HSE run on TiTcO4 [I4_1md] finished: calculated direct gap Eg^dir = 1.75 eV
r²SCAN+U+rVV10 run on Li2MoP5O15 [P2_1/m] finished: calculated direct gap Eg^dir = 4.39 eV